Simulation summary

## regular Si-Si bond with added H and OH near the interface of nitrided SiO2 on Si(001), located in Si, interface 1 at a distance of 1.2 Å
HISS results
remark: one site in one model; a lower structure may be missing; not checked against measurements
passivation reaction energy (negative if exothermic) exchanging atoms with H2 molecules and O2 molecules (Fermi level at mid-gap of Si): -3.46 eV
passivation reaction energy (negative if exothermic) from H2O (Fermi level at mid-gap of Si): -0.7 eV